Computed values

## tetragonal Rh2WMg [P4/mmm]
r2SCAN results
incompressibility: 180 GPa

## NdSe (100)/SrAgP (10-10) contact
r2SCAN+rVV10 with HSE06 band edges results
remark: this method failed a lab check: a barrier's change between two metals on one substrate; 4f levels left out
Schottky barrier height for electrons: 0.275 eV
Schottky barrier height for holes: 0.668 eV

## SrCl2 (111) on InP (100), coincidence cell 4
r2SCAN+rVV10 results
separation work: 0.321 J m-2
closest atomic contact across the interface: 2.80 Å
interface dipole: -0.153 eV

## GaS (0001) grown on KYS2 (0001)
r2SCAN+rVV10 with HSE06 band edges results
valence-band edge of GaS above that of KYS2: -1.78 eV
conduction-band edge of GaS above that of KYS2: -2.76 eV

## CsF (100) on KCuO2 (010)
r2SCAN+rVV10 results
separation work: 0.430 J m-2
closest atomic contact across the interface: 2.46 Å
interface dipole: 0.465 eV

## C2/m NiPS3(001) on P63/mmc WSe2(0001)
r2SCAN+rVV10 with HSE06 band edges results
valence-band edge of NiPS3 above that of WSe2: -1.71 eV
conduction-band edge of NiPS3 above that of WSe2: -0.132 eV

## monolayer SnS2 on PdBi2
r2SCAN+rVV10 results
work of separation without relaxation: 0.414 J m-2
vertical separation d_z at the interface: 3.20 Å
contact work function: 3.82 eV
change in E_vac after adding the 2D layer: 1.32 eV

## monoclinic ZrO2 (110) grown on TiO2 (100) (P42/mnm)
r2SCAN+rVV10 with HSE06 band edges results
valence-band edge of ZrO2 above that of TiO2: 0.132 eV
conduction-band edge of ZrO2 above that of TiO2: 1.96 eV

## ML MoTe2 on a Ga (010) electrode
r2SCAN+rVV10 with HSE06 band edges results
remark: this method failed a lab check: a barrier's change between two contacts, against spectra
Schottky barrier height for electrons: 0.494 eV
Schottky barrier height for holes: 0.882 eV

## monolayer MoSSe (Se side down) on Zn(0001)
r2SCAN+rVV10 results
work of separation without relaxation: 0.473 J m-2
vertical separation d_z at the interface: 3.22 Å
contact work function: 4.18 eV
change in E_vac after adding the 2D layer: 0.834 eV

## monolayer PbFI stacked on monolayer PdSe2
r2SCAN+rVV10 results
binding energy E_b: 11.3 meV/Å²
interfacial distance: 3.51 Å
interface dipole: -0.138 eV

## Fm-3m TiN(100) on F-43m YNiBi(100)
r2SCAN+rVV10 results
closest atomic contact across the interface: 1.84 Å
interface dipole: -0.777 eV